First-principles data

Within r²SCAN, B2 Be1 Re6 [Fddd] is found to have a shear elastic modulus of 171 GPa and a Young modulus of 446 GPa.
Ba1 Bi1 Rh1 [P213] was studied in r2SCAN+rVV10, where its shear elastic modulus equals 14 GPa and its Young modulus equals 39 GPa.
Within r²SCAN, Ga1 Pd2 Pt1 [P4/mbm] is found to have a shear elastic modulus of 58 GPa and a Young modulus of 159 GPa.
Within r²SCAN, chalcopyrite CuInS2 [I-42d] is found to have a shear elastic modulus of 27 GPa and a Young modulus of 73 GPa.
Within r²SCAN, Cs2 Sc1 Ta1 Te6 [Fm-3m] is found to have a shear elastic modulus of 18 GPa and a Young modulus of 47 GPa.
half-Heusler TaRuSb was studied in r²SCAN, where its shear elastic modulus equals 78 GPa and its Young modulus equals 206 GPa.
Within r2SCAN+rVV10, Ba2 Bi1 In1 Se5 [Cmc21] is found to have a shear elastic modulus of 21 GPa and a Young modulus of 54 GPa.
Ir1 Mg1 [Pm-3m] was studied in GGA-PBE, where its shear elastic modulus equals 58 GPa and its Young modulus equals 153 GPa.
Within r²SCAN, Lu3Ta2N6 [I4/mmm] is found to have a shear elastic modulus of 71.8 GPa and a Young modulus of 193 GPa.
Within r2SCAN+rVV10, I2 O2 Sr2 Zn1 [P-3m1] is found to have a shear elastic modulus of 11 GPa and a Young modulus of 29 GPa.
MnCrO3(OH) [P21] was studied in r2SCAN+rVV10, where its shear elastic modulus equals 130 GPa and its Young modulus equals 323 GPa.
Within r²SCAN, Co1 Os3 Re4 [Amm2] is found to have a shear elastic modulus of 220 GPa and a Young modulus of 554 GPa.
Within r²SCAN, Al1 Cr1 [Pm-3m] is found to have a shear elastic modulus of 64 GPa and a Young modulus of 160 GPa.
Within GGA-PBE, Hg1 Na2 O2 [I4/mmm] is found to have a shear elastic modulus of 21.9 GPa and a Young modulus of 56 GPa.
Within r²SCAN, Au2 Pb1 Sc2 [P4/mbm] is found to have a shear elastic modulus of 38 GPa and a Young modulus of 100 GPa.
SiC2F5 [P-1] was studied in r2SCAN+rVV10, where its shear elastic modulus equals 18 GPa and its Young modulus equals 44 GPa.
Pd2 Zn1 [Pnma] was studied in r²SCAN, where its shear elastic modulus equals 51 GPa and its Young modulus equals 140 GPa.
Al1 Ge2 O6 Rb1 [C2/m] was studied in r2SCAN+rVV10, where its shear elastic modulus equals 40 GPa and its Young modulus equals 103 GPa.
Within r²SCAN, rubidium silicofluoride [P-3m1] (spin-restricted) is found to have a shear elastic modulus of 15 GPa and a Young modulus of 39 GPa.
Within r²SCAN, Mg1 Pt2 Zn1 [P4/mmm] is found to have a shear elastic modulus of 70 GPa and a Young modulus of 184 GPa.
Nb1 Ni2 Sc1 Sn2 [R3m] was studied in r²SCAN, where its shear elastic modulus equals 78 GPa and its Young modulus equals 194 GPa.
Within r²SCAN, Ac1 Al2 Ge2 [I4/mmm] is found to have a shear elastic modulus of 23 GPa and a Young modulus of 62 GPa.
Ba1 Ga2 Ge2 O8 [P21/c] was studied in r2SCAN+rVV10, where its shear elastic modulus equals 23 GPa and its Young modulus equals 59 GPa.
Within r²SCAN, Ga4 Lu1 Yb1 [P-3m1] is found to have a shear elastic modulus of 36 GPa and a Young modulus of 92 GPa.